La-substituted wurtzite Al0.67Sc0.33N (16.7% cation-site substitution), (0001) film at -2% biaxial strain, one quasi-random Al24Sc16La8N48 cell, lowest unconstrained path found for polarization reversal in 48 formula units
functional: r2SCAN
remark: not checked against measurements
switching barrier: 33.1 meV per formula unit

Hf0.5Zr0.5O2 (polar orthorhombic Pca2₁) doped with Ca on 3.12% of the cation sublattice and charge-balanced by vacancies on 1.56% of O sites, (111) film at +2% biaxial strain, one quasi-random Zr16Hf15CaO63 cell, lowest unconstrained path found for polarization reversal in 32 formula units
functional: HSE06 on r²SCAN+rVV10 geometries
remark: not checked against measurements
switching barrier: 26.5 meV per formula unit

Ge-doped, O-deficient polar orthorhombic Pca2_1 Hf0.5Zr0.5O2 with Ge on 3.12% of cation sites and uncompensated vacancies on 3.12% of O sites, stress-free, one quasi-random Zr16Hf15GeO62 cell, uniform polarization reversal with oxygen crossing the cation planes, through Pbcm
functional: HSE06 on r²SCAN+rVV10 geometries
remark: not checked against measurements
switching barrier: 167.7 meV per formula unit

polar o-phase HfO2 (Pca2_1) doped with Sc on 6.25% of cation sites, with 1.56% of the O sites vacant for charge compensation and a further 3.12% vacant uncompensated, stress-free, one quasi-random Hf30Sc2O61 cell, uniform polarization reversal through the tetragonal structure
functional: LDA
remark: not checked against measurements
switching barrier: 60.2 meV per formula unit
energy of the reversed state relative to the start, with the dopants left in place: 14.3 meV per formula unit
spontaneous polarization (half the charge switched along c): 53.0 μC/cm²

polar orthorhombic (Pca21) Hf0.5Zr0.5O2 with Te on 12.5% of the cation sites, stress-free, one quasi-random Hf14Zr14Te4O64 cell, uniform polarization reversal with the polar and spacer layers swapping roles
functional: r2SCAN
remark: not checked against measurements; another path to the same state is lower
switching barrier: 78.1 meV per formula unit

polar orthorhombic (Pca21) ZrO2 with Al on 6.25% of the cation sites and compensating vacancies on 1.56% of the O sites, (111) film at -1% biaxial strain, one quasi-random Zr30Al2O63 cell, lowest unconstrained path found for polarization reversal in 32 formula units
functional: PBEsol
remark: not checked against measurements; the polar phase is strongly distorted
switching barrier: 16.2 meV per formula unit

polar Pca2₁ phase of HfO2 with 6.25 cat.% Gd and 6.25 cat.% Nb, stress-free, one quasi-random Hf28Gd2Nb2O64 cell, lowest unconstrained path found for polarization reversal in 32 formula units
functional: HSE06 on r²SCAN+rVV10 geometries
remark: not checked against measurements; its saddle is one of uniform reversal
switching barrier: 48.0 meV per formula unit

Sc-substituted wurtzite AlN (8.33% cation-site substitution), (0001) film at +2% biaxial strain, one quasi-random Al44Sc4N48 cell, lowest unconstrained path found for polarization reversal in 48 formula units
functional: PBEsol
remark: not checked against measurements
switching barrier: 72.5 meV per formula unit

charge-compensated Y/Ga co-doped polar orthorhombic Hf0.5Zr0.5O2 (Pca2_1) with Y on 6.25% and Ga on 6.25% of cation sites and vacancies on 3.12% of O sites, stress-free, one quasi-random Hf14Zr14Y2Ga2O62 cell, uniform polarization reversal with oxygen crossing the cation planes, through Pbcm
functional: HSE06 on r²SCAN+rVV10 geometries
remark: not checked against measurements
switching barrier: 170.2 meV per formula unit

Al-substituted wurtzite Ga0.75Sc0.25N (50% cation-site substitution), stress-free, one quasi-random Al24Sc12Ga12N48 cell, uniform polarization reversal through the layered hexagonal structure
functional: HSE06 on r²SCAN+rVV10 geometries
remark: not checked against measurements
switching barrier: 173.8 meV per formula unit

polar orthorhombic (Pca21) ZrO2 with Sn on 6.25% of the cation sites, stress-free, one quasi-random Zr30Sn2O64 cell, uniform polarization reversal through the tetragonal structure
functional: r²SCAN+rVV10
remark: not checked against measurements
switching barrier: 39.7 meV per formula unit
energy of the reversed state relative to the start, with the dopants left in place: 0.9 meV per formula unit
spontaneous polarization (half the charge switched along c): 51.8 μC/cm²

orthorhombic Pca2₁ HfO2, (001) film at +1% biaxial strain, uniform polarization reversal through the tetragonal structure
functional: RPA@r²SCAN on r²SCAN+rVV10 geometries
remark: not checked against measurements
switching barrier: 90.0 meV per formula unit

La-substituted wurtzite GaN (8.33% cation-site substitution), (0001) film at +3% biaxial strain, one quasi-random Ga44La4N48 cell, lowest unconstrained path found for polarization reversal in 48 formula units
functional: r2SCAN
remark: not checked against measurements
switching barrier: 72.4 meV per formula unit

polar orthorhombic (Pca21) HfO2 with Gd on 6.25% of the cation sites and compensating vacancies on 1.56% of the O sites, stress-free, one quasi-random Hf30Gd2O63 cell, uniform polarization reversal with oxygen crossing the cation planes, through Pbcm
functional: LDA
remark: not checked against measurements
switching barrier: 158.1 meV per formula unit
energy of the reversed state relative to the start, with the dopants left in place: 3.3 meV per formula unit
spontaneous polarization (half the charge switched along c): 66.7 μC/cm²

Hf0.5Zr0.5O2 (polar orthorhombic Pca2₁) doped with Gd on 6.25% of the cation sublattice and charge-balanced by vacancies on 1.56% of O sites, (001) film at +1% biaxial strain, one quasi-random Hf15Zr15Gd2O63 cell, uniform polarization reversal with the polar and spacer layers swapping roles
functional: PBEsol
remark: not checked against measurements
switching barrier: 30.8 meV per formula unit
energy of the reversed state relative to the start, with the dopants left in place: 15.2 meV per formula unit
spontaneous polarization (half the charge switched along c): 45.4 μC/cm²

La-substituted wurtzite Al0.83Sc0.17N (4.17% cation-site substitution), stress-free, one quasi-random Al38Sc8La2N48 cell, lowest unconstrained path found for polarization reversal in 48 formula units
functional: PBEsol
remark: not checked against measurements
switching barrier: 66.6 meV per formula unit

HfO2 (Pca2₁) doped with Ti at 6.25% of the cation sublattice, (001) film at -1% biaxial strain, one quasi-random Hf30Ti2O64 cell, lowest unconstrained path found for polarization reversal in 32 formula units
functional: r²SCAN+rVV10
remark: not checked against measurements
switching barrier: 33.2 meV per formula unit

cation–anion codoped Pca2₁ HfO2 (Ta on 3.12% of cation sites, N on 1.56% of anion sites), stress-free, one quasi-random Hf31TaO63N cell, uniform polarization reversal with oxygen crossing the cation planes, through Pbcm
functional: LDA
remark: not checked against measurements
switching barrier: 156.3 meV per formula unit
energy of the reversed state relative to the start, with the dopants left in place: 2.4 meV per formula unit
spontaneous polarization (half the charge switched along c): 67.3 μC/cm²

HfO2 (polar orthorhombic Pca2₁) doped with Ca on 3.12% of the cation sublattice and charge-balanced by vacancies on 1.56% of O sites, (001) film at -2% biaxial strain, one quasi-random Hf31CaO63 cell, lowest unconstrained path found for polarization reversal in 32 formula units
functional: LDA
remark: not checked against measurements
switching barrier: 30.5 meV per formula unit

HfO2:Al (Pca2₁, Al on 12.5% of cation sites, 3.12% of O sites vacant for charge balance), dopants filling adjacent (010) cation planes in turn, stress-free, Hf28Al4O62 cell, lowest unconstrained path found for polarization reversal in 32 formula units
functional: r²SCAN+rVV10
remark: not checked against measurements
switching barrier: 23.0 meV per formula unit

polar orthorhombic (Pca21) HfO2 with Gd on 6.25% of the cation sites, Ce on 3.12% of the cation sites and compensating vacancies on 1.56% of the O sites, stress-free, one quasi-random Hf29Gd2CeO63 cell, uniform polarization reversal through the tetragonal structure
functional: LDA
remark: not checked against measurements
switching barrier: 56.7 meV per formula unit
energy of the reversed state relative to the start, with the dopants left in place: 30.4 meV per formula unit
spontaneous polarization (half the charge switched along c): 49.3 μC/cm²

ZrO2 (polar orthorhombic Pca2₁) doped with Mg on 3.12% of the cation sublattice and charge-balanced by vacancies on 1.56% of O sites, (001) film at +2% biaxial strain, one quasi-random Zr31MgO63 cell, uniform polarization reversal through the tetragonal structure
functional: LDA
remark: not checked against measurements; the band's highest image may be no saddle; the tetragonal structure is no minimum here, so the path may pass by others
switching barrier: 33.0 meV per formula unit

Y-substituted wurtzite GaN (16.7% cation-site substitution), (0001) film at -2% biaxial strain, one quasi-random Ga40Y8N48 cell, lowest unconstrained path found for polarization reversal in 48 formula units
functional: r²SCAN+rVV10
remark: not checked against measurements
switching barrier: 97.0 meV per formula unit

HfO2 (polar orthorhombic Pca2₁) doped with Co on 9.38% of the cation sublattice and charge-balanced by vacancies on 4.69% of O sites, stress-free, one quasi-random Hf29Co3O61 cell, lowest unconstrained path found for polarization reversal in 32 formula units
functional: r²SCAN+rVV10
remark: not checked against measurements
switching barrier: 19.2 meV per formula unit

polar orthorhombic (Pca21) HfO2 with Al on 12.5% of the cation sites and Ta on 12.5% of the cation sites, stress-free, one quasi-random Hf24Al4Ta4O64 cell, lowest unconstrained path found for polarization reversal in 32 formula units
functional: r²SCAN+rVV10
remark: not checked against measurements; the path passes a structure below both polar states
switching barrier: 15.7 meV per formula unit

charge-compensated Gd/Ti co-doped polar orthorhombic ZrO2 (Pca2_1) with Gd on 12.5% and Ti on 6.25% of cation sites and vacancies on 3.12% of O sites, stress-free, one quasi-random Zr26Gd4Ti2O62 cell, lowest unconstrained path found for polarization reversal in 32 formula units
functional: r²SCAN+rVV10
remark: not checked against measurements; the polar phase is strongly distorted
switching barrier: 74.5 meV per formula unit

Hf0.5Zr0.5O2 (polar orthorhombic Pca2₁) doped with Y on 6.25% of the cation sublattice and charge-balanced by vacancies on 1.56% of O sites, (111) film at 0% biaxial strain, one quasi-random Hf15Zr15Y2O63 cell, uniform polarization reversal with oxygen crossing the cation planes, through Pbcm
functional: LDA
remark: not checked against measurements
switching barrier: 149.5 meV per formula unit
energy of the reversed state relative to the start, with the dopants left in place: 3.1 meV per formula unit
spontaneous polarization (half the charge switched along c): 66.4 μC/cm²

polar o-phase ZrO2 (Pca2_1) doped with Ca on 3.12% of cation sites, with 1.56% of the O sites vacant for charge compensation and a further 1.56% vacant uncompensated, stress-free, one quasi-random Zr31CaO62 cell, lowest unconstrained path found for polarization reversal in 32 formula units
functional: PBEsol
remark: not checked against measurements; a path that begins at a vacancy wasn't tried
switching barrier: 29.8 meV per formula unit

charge-compensated Al/Sc co-doped polar orthorhombic HfO2 (Pca2_1) with Al on 3.12% and Sc on 3.12% of cation sites and vacancies on 1.56% of O sites, stress-free, one quasi-random Hf30AlScO63 cell, uniform polarization reversal with the polar and spacer layers swapping roles
functional: HSE06 on r²SCAN+rVV10 geometries
remark: not checked against measurements; may be too low, as this method's own top may lie elsewhere; another path to the same state is lower
switching barrier: 43.9 meV per formula unit

In-substituted wurtzite Al0.83Sc0.17N (8.33% cation-site substitution), stress-free, one quasi-random Al36Sc8In4N48 cell, uniform polarization reversal through the layered hexagonal structure
functional: r2SCAN
remark: not checked against measurements
switching barrier: 194.1 meV per formula unit
energy of the reversed state relative to the start, with the dopants left in place: 2.8 meV per formula unit
spontaneous polarization (half the charge switched along c): 122.1 μC/cm²

ZrO2 (polar orthorhombic Pca2₁) doped with Ca on 3.12% of the cation sublattice and charge-balanced by vacancies on 1.56% of O sites, (111) film at -2% biaxial strain, one quasi-random Zr31CaO63 cell, uniform polarization reversal with oxygen crossing the cation planes, through Pbcm
functional: LDA
remark: not checked against measurements
switching barrier: 119.8 meV per formula unit
energy of the reversed state relative to the start, with the dopants left in place: 0.2 meV per formula unit
spontaneous polarization (half the charge switched along c): 64.2 μC/cm²

polar orthorhombic (Pca21) ZrO2 with Ce on 6.25% of the cation sites, (001) film at -3% biaxial strain, one quasi-random Zr30Ce2O64 cell, uniform polarization reversal with the polar and spacer layers swapping roles
functional: HSE06 on r²SCAN+rVV10 geometries
remark: not checked against measurements
switching barrier: 30.7 meV per formula unit